Simulation summary

At the GGA-PBEsol level, Au3Ag4Cu2In3 (#156) shows a density of states within about 0.4 eV of the Fermi energy of 0.266 states/eV per atom.
According to GAM, Y4CoPtPd (#10) has a density of states within about 0.4 eV of the Fermi energy of 0.847 states/eV per atom.